Calculated properties

We ran r²SCAN on the recoil ejection of Cl from the surface of Si(111):H (1 H per top Si) after H → Cl exchange at 0.9 sites/nm² (topmost Cl, bonded to 1 surface Si atom, initial velocity along the outward normal, 1.15 nm² supercell, T = 0 K) and found that its Cl–Si internuclear separation for the bond holding it to the surface before the recoil is applied is 2.09 Å and its q(Cl) of the kicked atom (Bader partitioning, before recoil) is -0.75 e.